Janus SnSeS [P3m1] / r2SCAN+rVV10 with independent particles and HSE06's gap, at long wavelengths / long-wavelength birefringence in the independent-particle approximation 0.118 / index of refraction n(λ → ∞) at the independent-particle level 2.85
ordered GeTe0.5Se0.5 [P63mc] / r2SCAN with independent particles and G0W0's gap, at long wavelengths / long-wavelength birefringence in the independent-particle approximation 0.948 / index of refraction n(λ → ∞) at the independent-particle level 4.31